Au$_2$HgSiSe$_3$Te in Cm was studied in PBEsol, where its atomic volume equals 25 A^3/atom.
Within HSE06+D3(BJ), C$_2$H$_6$Se$_6$ in P2$_1$/c (remark: doubtful: it includes the strain energy of another functional's geometry) is found to have an E$_{form}$ of 0.3 eV per atom.
ZrS$_2$O$_6$ in P$\bar{3}$m1 (on the lattice of ZrSe2O6) was studied in HSE06+D3 (remark: doubtful: it relaxed to a cell whose proportions differ from the given one's by over 8%), where its theoretical E$_{gap}$ equals 4.6 eV.
H$_3$CdSCl$_3$ in Pm was studied in PET-MAD-S 1.6+D3(BJ) (machine-learned potential), where its incompressibility equals 36 GPa.
TaSn$_2$PtS$_8$ in P2/m (+0.5% biaxial strain in the (001) plane) was studied in r2SCAN+rVV10, where its energy relative to the unstrained structure equals 0.560 meV atom⁻¹ and its average in-plane stress (tensile positive) equals 0.817 GPa.
Fe2Co3In in C2/m was studied in PBEsol, where its E$_{form}$ equals 0.1 eV per atom.
Y$_4$CoNi$_3$Ga$_8$ in Cm was studied in PBEsol, where its electronic density of states near the Fermi level (within about 0.4 eV) equals 0.539 states/eV per atom.
Within PBEsol, CoNi$_{12}$Au$_3$ in P4/mmm is found to have a v$_t$ (polycrystal) of 2.721 km/s and a θ$_D$ from elastic constants of 400.1 K.
Within DD-RSH-CAM, C12H28NiP2Se4 in P21/c (at 1.5 GPa) is found to have a theoretical E$_g$^dir of 5.520 eV.
Zr4FeN2 in Cmcm (spins alternating (001) planes) was studied in PBEsol (remark: doubtful), where its largest local spin magnetic moment μ$_{spin}$ equals 0.127 μ_B.
Within PBEsol, ordered Hf$_{0.5}$Zr$_{0.5}$O$_2$ in I4$_1$/a (+1% biaxial strain in the (001) plane) is found to have an energy relative to the unstrained structure of 3.684 meV atom⁻¹ and an average in-plane stress (tensile positive) of 5.723 GPa.
Pb$_2$Ge$_3$ in R3m was studied in LAK (remark: doubtful: it includes the strain energy of another functional's geometry), where its E$_{form}$ equals 0.2 eV per atom.